Computed values

When RbScP2S6 (space group Fdd2, No. 43) is calculated with r2SCAN meta-GGA, the r2SCAN band gap before spin-orbit correction is 2.89 eV.

When NaLiMgO2 (space group P3m1, No. 156) is calculated with r2SCAN meta-GGA, the r2SCAN band gap before spin-orbit correction is 3.71 eV.

We ran r2SCAN meta-GGA on C20H16N6O8S2 (space group P-1, No. 2) and found that its r2SCAN band gap before spin-orbit correction is 1.46 eV.

When InAl2Sb3 (space group Cc, No. 9) is calculated with r2SCAN meta-GGA, the r2SCAN band gap before spin-orbit correction is 1.35 eV.

We ran r2SCAN meta-GGA on thallium gallium diselenide (space group I4/mcm, No. 140) and found that its r2SCAN band gap before spin-orbit correction is 0.77 eV. Measurements on TlGaSe2 (C2/c) find a band gap of 1.93 eV.

When C13H15Cl2NO (space group P21, No. 4) is calculated with r2SCAN meta-GGA, the r2SCAN band gap before spin-orbit correction is 4.31 eV.

When C6H28As4N2O20Zn4 (space group P-1, No. 2) is calculated with r2SCAN meta-GGA, the r2SCAN band gap before spin-orbit correction is 3.98 eV.

We ran r2SCAN meta-GGA on CsK2Mg2F7 (space group I4/mmm) and found that its r2SCAN band gap before spin-orbit correction is 7.49 eV.

When Sr3H5Cl (space group Cmcm, No. 63) is calculated with r2SCAN meta-GGA, the r2SCAN band gap before spin-orbit correction is 2.71 eV.

We ran r2SCAN meta-GGA on AcAgSeS (space group R-3m, No. 166) and found that its r2SCAN band gap before spin-orbit correction is 1.87 eV.

When LaAgP2Se6 (space group P-31c, No. 163) is calculated with r2SCAN meta-GGA, the r2SCAN band gap before spin-orbit correction is 1.72 eV.

When celestite (strontium sulfate) is calculated with r2SCAN meta-GGA, the r2SCAN band gap before spin-orbit correction is 6.98 eV.

We ran r2SCAN meta-GGA on MnZn2H5 (space group Imm2, No. 44) and found that its r2SCAN band gap before spin-orbit correction is 0.94 eV.

We ran r2SCAN meta-GGA on La2OSe2 (space group Cmc21, No. 36) and found that its r2SCAN band gap before spin-orbit correction is 2.29 eV.

We ran r2SCAN meta-GGA on Ca2LaBiO6 (space group P21/c, No. 14) and found that its r2SCAN band gap before spin-orbit correction is 2.54 eV.

When HgGe2S4 (space group I4/m, No. 87) is calculated with r2SCAN meta-GGA, the r2SCAN band gap before spin-orbit correction is 1.55 eV.

We ran r2SCAN meta-GGA on BaAlSiH (space group P3m1) and found that its r2SCAN band gap before spin-orbit correction is 0.97 eV.

When braggite PdPt3S4 is calculated with r2SCAN meta-GGA, the r2SCAN band gap before spin-orbit correction is 0.47 eV.

When Cs7SbH2Br2 (space group Imm2, No. 44) is calculated with r2SCAN meta-GGA, the r2SCAN band gap before spin-orbit correction is 1.11 eV.

When La2TiVN5 (space group Cmc21, No. 36) is calculated with r2SCAN meta-GGA, the r2SCAN band gap before spin-orbit correction is 1.04 eV.

We ran r2SCAN meta-GGA on Ba2CaTe3 (space group Fddd) and found that its r2SCAN band gap before spin-orbit correction is 1.87 eV.

We ran r2SCAN meta-GGA on C8H7BrO3 (space group C2/c) and found that its r2SCAN band gap before spin-orbit correction is 2.92 eV.

When rossite CaV2O6·4H2O is calculated with r2SCAN meta-GGA, the r2SCAN band gap before spin-orbit correction is 3.35 eV.

We ran r2SCAN meta-GGA on Cs2CdBr2F2 (space group I4/mmm) and found that its r2SCAN band gap before spin-orbit correction is 3.81 eV.